First-principles data

According to DFT (r2SCAN), the (001) surface of ZnNi2O4 (space group I41/a) (ending in Zn over 2 O and, on the other side, ending in 2 O over 2 Ni) has a mean surface energy γ of 1.31 J/m2 and an average of the principal surface stresses (mean of both faces, tension positive) of 2.8 N/m. At the DFT (r2SCAN) level, the (001) surface of MgRh3Al2 (space group P4/mmm) (ending in Mg over Rh and, on the other side, ending in Rh over Al) shows a mean surface energy γ of 2.00 J/m2 and an average of the principal surface stresses (mean of both faces, tension positive) of 0.9 N/m. At the DFT (r2SCAN) level, the (100) surface of ZnSnP2 (space group P-4m2) (ending in SnP over ZnP and, on the other side, ending in ZnP over SnP) shows a mean surface energy γ of 0.98 J/m2 and an average of the principal surface stresses (mean of both faces, tension positive) of 0.6 N/m. According to DFT (r2SCAN), a (001) slab of triiron nitride (Fe₃N) (space group C222₁) (top layer 3 Fe, then N and, on the other side, top layer N, then 3 Fe) has a mean surface energy γ of 1.93 J/m2 and an average of the principal surface stresses (mean of both faces, tension positive) of 1.1 N/m. According to DFT (r2SCAN), CoFe₂Ga(111) (space group F-43m) (top layer a half-occupied layer of Fe, then Ga and, on the other side, top layer a half-occupied layer of Fe, then Fe and Co) has a mean surface energy γ of 2.19 J/m2 and an average of the principal surface stresses (mean of both faces, tension positive) of 2.2 N/m. At the DFT (r2SCAN) level, As₄Sc₈Se₃(001) (space group C2/m) (top layer Sc₄As₃, then Sc₄AsSe₃ and, on the other side, top layer Sc₄AsSe₃, then Sc₄As₃) shows a mean surface energy γ of 0.65 J/m2 and an average of the principal surface stresses (mean of both faces, tension positive) of 1.6 N/m. At the DFT (r2SCAN) level, In₃Sr₄Zn(001) (space group P4/mmm) (top layer Zn, then Sr and, on the other side, top layer Sr, then In) shows a mean surface energy γ of 0.74 J/m2 and an average of the principal surface stresses (mean of both faces, tension positive) of -0.2 N/m. According to r²SCAN+rVV10, the (001) surface of Ge3SbSe6 (space group P21/m) (ending in Se over Ge and Se and, on the other side, ending in Se over Se and Ge) has a mean surface energy γ of 0.18 J/m2 and an average of the principal surface stresses (mean of both faces, tension positive) of 0.1 N/m. According to DFT (r2SCAN), Al₂S₃SeZn(1-10) (space group P1) (top layer a half-occupied layer of AlSeS, then ZnAlS₂) has a mean surface energy γ of 0.77 J/m2, a filled surface-state level above E_v of 0.95 eV and an average of the principal surface stresses (mean of both faces, tension positive) of 0.1 N/m. According to DFT (r2SCAN), the (111) surface of Zr2Al3 (space group Fdd2) (ending in Al over Al and Zr and, on the other side, ending in ZrAl over Zr) has a mean surface energy γ of 1.95 J/m2 and an average of the principal surface stresses (mean of both faces, tension positive) of 1.6 N/m. According to DFT (r2SCAN), InMg₂N(10-11) (space group P6₃/mmc) (top layer Mg, then N and, on the other side, top layer In, then Mg and N) has a mean surface energy γ of 0.87 J/m2 and an average of the principal surface stresses (mean of both faces, tension positive) of 0.9 N/m. According to DFT (r2SCAN), Ba₃O₉WY₂(01-11) (space group P-3m1) (top layer Y₂WO₆, then O and, on the other side, top layer O, then Ba) has a mean surface energy γ of 1.01 J/m2, a filled surface-state level above E_v of 0.56 eV and an average of the principal surface stresses (mean of both faces, tension positive) of 1.2 N/m. According to DFT (r2SCAN), Al₂OSc₆(110) (space group Fm-3m) (top layer Sc₂Al₂O, then 4 Sc and, on the other side, top layer 4 Sc, then Sc₂Al₂O) has a mean surface energy γ of 1.54 J/m2 and an average of the principal surface stresses (mean of both faces, tension positive) of 1.3 N/m. According to DFT (r2SCAN), the (110) surface of Cu3AsS4 (space group I-42m) (ending in Cu2S2 over CuAsS2 and, on the other side, ending in CuAsS2 over Cu2S2) has a mean surface energy γ of 0.38 J/m2 and an average of the principal surface stresses (mean of both faces, tension positive) of 0.8 N/m. According to r²SCAN+rVV10, Cu₂Se₂SnTe₂Zn(110) (space group C2) (top layer Te, then Cu and, on the other side, top layer Sn, then Se) has a mean surface energy γ of 0.67 J/m2 and an average of the principal surface stresses (mean of both faces, tension positive) of 0.6 N/m. At the DFT (r2SCAN) level, C₄GaV₈(001) (space group C2/m) (top layer Ga, then V and, on the other side, top layer V, then C) shows a mean surface energy γ of 2.55 J/m2 and an average of the principal surface stresses (mean of both faces, tension positive) of 1.1 N/m. According to DFT (r2SCAN), AgBaSn₃(101) (space group I4mm) (top layer a half-occupied layer of Ba, then Sn and Ag and, on the other side, top layer a half-occupied layer of Ba, then Sn and Sn) has a mean surface energy γ of 0.61 J/m2 and an average of the principal surface stresses (mean of both faces, tension positive) of 0.6 N/m. According to DFT (r2SCAN), the (101) surface of Zn2SnGeP4 (space group I-4) (ending in Zn over P and, on the other side, ending in P over Zn, P and Ge) has a mean surface energy γ of 1.08 J/m2 and an average of the principal surface stresses (mean of both faces, tension positive) of 1.2 N/m. At the r²SCAN+rVV10 level, a (010) slab of rubidium calcium bromide (RbCaBr₃) (space group Pnma) (top layer RbBr, then Br and, on the other side, top layer Br, then Ca) shows a mean surface energy γ of 0.30 J/m2 and an average of the principal surface stresses (mean of both faces, tension positive) of 0.3 N/m. At the DFT (r2SCAN) level, MoNb₃O₈(100) (space group Cm) (top layer a half-occupied layer of O, then O and Nb and, on the other side, top layer a half-occupied layer of O, then NbO) shows a mean surface energy γ of 1.04 J/m2 and an average of the principal surface stresses (mean of both faces, tension positive) of 1.4 N/m. At the DFT (r2SCAN) level, Ca₆HfO₈(210) (space group Fm-3m) (top layer O, then Ca₄O₂ and, on the other side, top layer O, then Ca₂HfO₂) shows a mean surface energy γ of 1.32 J/m2, a filled surface-state level above E_v of 0.79 eV, a surface LUMO depth below the bulk conduction band minimum of 0.87 eV and an average of the principal surface stresses (mean of both faces, tension positive) of 0.3 N/m. At the DFT (r2SCAN) level, the (001) surface of K4(H6TeO6)(P4O12)·2H2O (space group C2/c) (ending in H over O, KHO (out of KH2O3) and OP and, on the other side, ending in 2 H over HO2 (out of KH2O3), O and Te) shows a mean surface energy γ of 0.27 J/m2, a filled surface-state level above E_v of 0.37 eV, a surface LUMO depth below the bulk conduction band minimum of 0.30 eV and an average of the principal surface stresses (mean of both faces, tension positive) of 0.3 N/m. At the DFT (r2SCAN) level, skutterudite BaRu₄Sb₁₂(100) (top layer BaSb₄, then 4 Sb and, on the other side, top layer 4 Sb, then 4 Ru) shows a mean surface energy γ of 0.87 J/m2 and an average of the principal surface stresses (mean of both faces, tension positive) of 0.0 N/m. At the DFT (r2SCAN) level, the (100) surface of Sc2Zn5In (space group Amm2) (ending in ScZn2In over ScZn3 and, on the other side, ending in ScZn3 over ScZn2In) shows a mean surface energy γ of 1.05 J/m2 and an average of the principal surface stresses (mean of both faces, tension positive) of 2.0 N/m. According to DFT (r2SCAN), AlCTi₃(021) (space group Cmcm) (top layer a half-occupied layer of Ti, then Ti and, on the other side, top layer Al, then a half-occupied layer of Ti and C) has a mean surface energy γ of 2.41 J/m2 and an average of the principal surface stresses (mean of both faces, tension positive) of 1.3 N/m. According to DFT (r2SCAN), Ge₅Rh₉Y₄(10-14) (space group R-3m) (top layer a half-occupied layer of Y, then Ge and, on the other side, top layer a half-occupied layer of Y, then Y and RhGe) has a mean surface energy γ of 1.64 J/m2 and an average of the principal surface stresses (mean of both faces, tension positive) of 1.8 N/m. According to DFT (r2SCAN), SbTaZr(101) (space group I4/mmm) (top layer Sb, then Ta and, on the other side, top layer Zr, then Ta) has a mean surface energy γ of 1.89 J/m2 and an average of the principal surface stresses (mean of both faces, tension positive) of 1.3 N/m. According to DFT (r2SCAN), InPt₅Sc₄(100) (space group P4/mmm) (top layer Sc₄In, then 5 Pt and, on the other side, top layer 5 Pt, then Sc₄In) has a mean surface energy γ of 1.85 J/m2 and an average of the principal surface stresses (mean of both faces, tension positive) of 1.4 N/m. At the DFT (r2SCAN) level, the (11-20) surface of Fe6Ge2Si (space group P-62m) (ending in 2 Fe over Ge2Si and, on the other side, ending in Fe over 2 Fe) shows a mean surface energy γ of 1.80 J/m2 and an average of the principal surface stresses (mean of both faces, tension positive) of 0.2 N/m. According to DFT (r2SCAN), CmPt₂(311) (space group Fd-3m) (top layer Pt, then Cm and, on the other side, top layer Cm, then 3 Pt) has a mean surface energy γ of 1.64 J/m2 and an average of the principal surface stresses (mean of both faces, tension positive) of 1.7 N/m. According to DFT (r2SCAN), Au₂Ga₂ScZr(10-11) (space group P-6m2) (top layer a half-occupied layer of Au, then Ga and, on the other side, top layer a half-occupied layer of Au, then Zr) has a mean surface energy γ of 1.60 J/m2 and an average of the principal surface stresses (mean of both faces, tension positive) of 0.5 N/m. According to DFT (r2SCAN), SnTa₃(100) (space group Pm-3n) (top layer Ta, then Ta₂Sn and, on the other side, top layer Ta₂Sn, then Ta) has a mean surface energy γ of 2.33 J/m2 and an average of the principal surface stresses (mean of both faces, tension positive) of 2.7 N/m.